formula  case  functional  remark  result
oxygen vacancy near the a-HfO2/a-InGaZn4O7 interface  site in the amorphous HfO2 film, 1.0 Å off interface 1, bonds to 2 hafnium and 1 zinc  HISS  one site in one model; one charge is only metastable; the defect moves or rebonds away from this site; not converged with the cell's size; a lower structure may be missing; the same calculation in HSE06 missed its lab check  thermodynamic transition level ε(+2/0) relative to the valence band maximum of amorphous InGaZn4O7 4.61 eV
O vacancy decorated with 2 H atoms near the amorphous Al2O3/amorphous InGaZn4O7 interface  1.0 Å from interface 1 on the amorphous InGaZn4O7 side  r²SCAN  one site in one model; one charge is only metastable; the glass itself may hold the carrier; the passivant doesn't stay bonded at the defect; the same calculation in HSE06 missed its lab check  thermodynamic transition level ε(+4/+2) relative to the valence band maximum of amorphous InGaZn4O7 1.36 eV